Simulation summary

Within r²SCAN+rVV10, polar orthorhombic ZrO2 (space group 29) with cation-site Ga at 6.25% and compensating O vacancies on 1.56% of the O sublattice ((111) film, 0% biaxial strain, Zr30Ga2O63 SQS cell, homogeneous polarization switching with polar and spacer layers interchanged) (remark: this method missed its lab check; real films switch at far lower fields) is found to have an intrinsic coercive field from the path's steepest slope (forward) of 5.2 MV/cm and an intrinsic coercive field from the path's steepest slope (backward) of 3.1 MV/cm.
Within PBEsol, Mg/Si co-substituted wurtzite Al0.75Sc0.25N with cation-site fractions of 2.08% Mg and 2.08% Si (σ = 0, Al34Sc12SiMgN48 SQS (one configuration), homogeneous P reversal, wurtzite → h-BN-like → inverted wurtzite) (remark: the same calculation in r2SCAN+rVV10 missed its lab check; real films switch at far lower fields) is found to have an intrinsic coercive field from the path's steepest slope (forward) of 13.7 MV/cm and an intrinsic coercive field from the path's steepest slope (backward) of 13.0 MV/cm.
polar orthorhombic (Pca21) Hf0.5Zr0.5O2 with Ti on 12.5% of the cation sites ((001) film at 0% biaxial strain, one quasi-random Hf14Zr14Ti4O64 cell, uniform polarization reversal with the polar and spacer layers swapping roles) was studied in LDA (remark: the same calculation in r2SCAN+rVV10 missed its lab check; real films switch at far lower fields), where its intrinsic coercive field from the path's steepest slope (forward) equals 13.4 MV/cm and its intrinsic coercive field from the path's steepest slope (backward) equals 11.7 MV/cm.
polar orthorhombic (Pca21) Hf0.5Zr0.5O2 with Ba on 3.12% of the cation sites and compensating vacancies on 1.56% of the O sites ((001) film at -1% biaxial strain, one quasi-random Zr16Hf15BaO63 cell, uniform polarization reversal with oxygen crossing the cation planes, through Pbcm) was studied in r²SCAN+rVV10 (remark: this method missed its lab check; real films switch at far lower fields), where its intrinsic coercive field from the path's steepest slope (forward) equals 17.4 MV/cm and its intrinsic coercive field from the path's steepest slope (backward) equals 18.4 MV/cm.
wurtzite-type ZnO containing Si at 4.17% of cation sites and charge-balancing cation vacancies at 4.17% of cation sites (σ = 0, Zn44Si2O48 SQS (one configuration), homogeneous P reversal, wurtzite → h-BN-like → inverted wurtzite) was studied in r2SCAN (remark: the same calculation in r2SCAN+rVV10 missed its lab check; real films switch at far lower fields), where its intrinsic coercive field from the path's steepest slope (forward) equals 19.9 MV/cm and its intrinsic coercive field from the path's steepest slope (backward) equals 19.9 MV/cm.
Within LDA, polar orthorhombic Hf0.5Zr0.5O2 (space group 29) with cation-site Zn at 3.12% and compensating O vacancies on 1.56% of the O sublattice ((111)-oriented film at -2% epitaxial strain, biaxial, one Zr16Hf15ZnO63 special quasirandom structure, uniform switching through the t-phase) (remark: the same calculation in r2SCAN+rVV10 missed its lab check; the tetragonal structure is distorted; real films switch at far lower fields) is found to have an intrinsic coercive field from the path's steepest slope (forward) of 12.3 MV/cm and an intrinsic coercive field from the path's steepest slope (backward) of 8.1 MV/cm.
polar orthorhombic ZrO2 (space group 29) with cation-site Lu at 6.25% and compensating O vacancies on 1.56% of the O sublattice ((111)-oriented film at -2% epitaxial strain, biaxial, one Zr30Lu2O63 special quasirandom structure, uniform switching through the t-phase) was studied in PBEsol (remark: the same calculation in r2SCAN+rVV10 missed its lab check; probably an upper bound; real films switch at far lower fields), where its intrinsic coercive field from the path's steepest slope (forward) equals 7.2 MV/cm and its intrinsic coercive field from the path's steepest slope (backward) equals 6.4 MV/cm.
wurtzite GaN containing 33.3 at.% gadolinium relative to total cations (ε = 0% (biaxial), (0001) film, Ga32Gd16N48 SQS supercell, collective wurtzite-to-wurtzite inversion via the layered-hexagonal geometry) was studied in PBEsol (remark: the same calculation in r2SCAN+rVV10 missed its lab check; real films switch at far lower fields), where its intrinsic coercive field from the path's steepest slope (forward) equals 28.4 MV/cm and its intrinsic coercive field from the path's steepest slope (backward) equals 28.9 MV/cm.
Within r²SCAN+rVV10, Ca/Ti co-substituted wurtzite GaN with cation-site fractions of 8.33% Ca and 8.33% Ti (ε = -2% (biaxial), (0001) film, Ga40Ca4Ti4N48 SQS supercell, collective wurtzite-to-wurtzite inversion via the layered-hexagonal geometry) (remark: this method missed its lab check; real films switch at far lower fields) is found to have an intrinsic coercive field from the path's steepest slope (forward) of 44.2 MV/cm and an intrinsic coercive field from the path's steepest slope (backward) of 44.2 MV/cm.
wurtzite-type ZnO containing Ce at 2.08% of cation sites and charge-balancing cation vacancies at 2.08% of cation sites (σ = 0, Zn46CeO48 SQS (one configuration), homogeneous P reversal, wurtzite → h-BN-like → inverted wurtzite) was studied in LDA (remark: the same calculation in r2SCAN+rVV10 missed its lab check; real films switch at far lower fields), where its intrinsic coercive field from the path's steepest slope (forward) equals 18.8 MV/cm and its intrinsic coercive field from the path's steepest slope (backward) equals 19.1 MV/cm.
Within LDA, wurtzite AlN containing 8.33 at.% yttrium relative to total cations (ε = +3% (biaxial), (0001) film, Al44Y4N48 SQS supercell, collective wurtzite-to-wurtzite inversion via the layered-hexagonal geometry) (remark: the same calculation in r2SCAN+rVV10 missed its lab check; real films switch at far lower fields) is found to have an intrinsic coercive field from the path's steepest slope (forward) of 19.7 MV/cm and an intrinsic coercive field from the path's steepest slope (backward) of 19.6 MV/cm.
Within r2SCAN, wurtzite Al0.67Sc0.33N with 2.08% of the anions replaced by P (σ = 0, Al32Sc16PN47 SQS (one configuration), homogeneous P reversal, wurtzite → h-BN-like → inverted wurtzite) (remark: the same calculation in r2SCAN+rVV10 missed its lab check; real films switch at far lower fields) is found to have an intrinsic coercive field from the path's steepest slope (forward) of 15.4 MV/cm and an intrinsic coercive field from the path's steepest slope (backward) of 15.0 MV/cm.